Simulation summary

## barium iridium platinum boride (Ba₂IrPt₂B₂) in #12
r2SCAN results
D_calc: 11.35 g cm⁻³
cohesive energy: 5.57 eV per atom
D(E_F): 0.40 per eV per atom

## BaCu₂O₂Br in #87
r2SCAN+rVV10 results
net magnetic moment μ: 0.00 Bohr magnetons per atom